DFT results

Crystal, Method, Volume [Å³/atom]
FeSi-type ZrSb, r2SCAN meta-GGA, 22.8